- NaPVO4 [I-4]: DFT (PBEsol) average volume per atom 14.0 Å³ per atom
- Ge2Si [Imm2], -1.5% uniaxial deformation along [001]: GFN1-xTB (tight binding) average volume per atom 23.4 Å³ per atom
- SrCd3O4 [Pm-3m]: PET-MAD-S 1.6 (machine-learned potential) average volume per atom 14.0 Å³ per atom
- Rh4CuAl5 [P4/mmm]: PET-OMat-S (machine-learned potential) average volume per atom 13.5 Å³ per atom
- InGa2BSb4 [R3m]: DFT (PBEsol) average volume per atom 27.2 Å³ per atom
- Ta3Pt [Pm-3n]: DFT (LDA) average volume per atom 16.5 Å³ per atom
- MgPb3Sn2Se6 [P3m1]: DFT (PBEsol) average volume per atom 26.4 Å³ per atom
- TaCr2Mn [F-43m], +1.2% equibiaxial strain in (111): DFT (r2SCAN) average volume per atom 12.9 Å³ per atom
- PdNi2Sn4 [R-3m], at 8 GPa: MACE-MPA-0 (machine-learned potential) average volume per atom 18.4 Å³ per atom
- Hg2Zn4S5Se [R3m], +2% equibiaxial strain in (0001): CAM-B3LYP average volume per atom 23.1 Å³ per atom
- CsRbH4As2 [Pm]: DFT (r2SCAN) average volume per atom 26.7 Å³ per atom
- Y2Ir2In [Immm]: mBEEF average volume per atom 21.3 Å³ per atom